bare Ru(0001) surface, reaction Ru(EtCp)2 → C14H17Ru* + H* (by C-H scission; Ru(EtCp)2 = bis(ethylcyclopentadienyl)ruthenium) at a full inhibitor layer of butyl(dimethylamino)dimethylsilane (bound by SiMe2(nBu)(NMe2) → SiC8H20N* + ½ H2; 1.9 per nm²), less one molecule per cell,, 1.57 nm² cell by r²SCAN+rVV10 (remark: an unconfirmed saddle; the inhibitors move aside, over an unknown barrier) -> reacting C-H distance at the transition state 1.40 Å, reacting H-Ru distance at the transition state 1.67 Å, reacting C-Ru distance at the transition state 2.17 Å
bare W(110) surface, reaction AlEt3 → C6H14Al* + H* (by C-H scission; AlEt3 = triethylaluminium) at a full inhibitor layer of aniline (bound by aniline → C6H6N* + ½ H2; 2.7 per nm²), 1.48 nm² cell by r²SCAN+rVV10 (remark: an unconfirmed saddle; the inhibitors move aside, over an unknown barrier) -> reacting C-H distance at the transition state 1.66 Å, reacting H-W distance at the transition state 1.80 Å, reacting C-W distance at the transition state 2.34 Å